formula & case & functional & remark & result \\
\hline
N on Si's site with added H near the interface of pseudomorphic Si0.75Ge0.25 on Si(001) & 7.9 Å deep in Si0.75Ge0.25, measured from interface 1 & HISS & one site in one model; one charge is only metastable; the passivant doesn't stay bonded at the defect; the same calculation in HSE06 missed its lab check & thermodynamic charge-state transition energy (+1/0) from the valence band top of Si0.75Ge0.25 -0.22 eV; thermodynamic charge-state transition energy (0/-1) from the valence band top of Si0.75Ge0.25 1.47 eV \\
interstitial H near the interface of SiO2 on relaxed Si0.75Ge0.25(001) & 5.8 Å into the amorphous SiO2 from interface 2, bonded to 1 O at charge +1, bonded to 1 Si at charge -1 & r2SCAN & one site in one model; one charge is only metastable; its depth differs with its charge; the same calculation in HSE06 missed its lab check & thermodynamic charge-state transition energy (+1/0) from the valence band top of Si0.75Ge0.25 0.80 eV; thermodynamic charge-state transition energy (0/-1) from the valence band top of Si0.75Ge0.25 -0.42 eV \\
interstitial germanium near the interface of a HfO2/SiO2 stack on Si0.75Ge0.25(001) strained to the Si lattice & 7.0 Å into the Si0.75Ge0.25 from interface 4, the lower (001) face of Si0.75Ge0.25 against SiO2, bonded to 2 Ge + 4 Si at charge +2, bonded to 3 Si at charge -2 & TASK & one site in one model; one charge is only metastable; the same calculation in HSE06 missed its lab check & thermodynamic charge-state transition energy (+1/0) from the valence band top of Si0.75Ge0.25 -0.12 eV \\